{"compound": "tin sesquioxide(0001) surface", "space_group": "R3̄", "method": "HSE06, as a correction to r2SCAN+rVV10", "ionisation energy by HSE06 [eV]": 5.54, "electron affinity by HSE06 [eV]": 2.34}